Simulation summary

We ran DFT-PBEsol on orthorhombic Co1 Nb2 Ni5 (C222) and found that its bulk modulus K is 238 GPa.